Compound  System  Theory  Remark  a_iso(⁶⁷Zn) [MHz]  Axial hyperfine parameter b(⁶⁷Zn) (where A∥ = a + 2b) [MHz]
ZnO  bismuth on the zinc site, charge +2, spin 1/2, about C3v symmetry, nucleus: Zn with 4 O at 1.92 to 2.05 Å, 2.05 Å from the atom with the most spin, mean of 6 alike  DD-PBE0 on HSE06 geometries  the isotropic part lacks core polarization  -2.80  0.34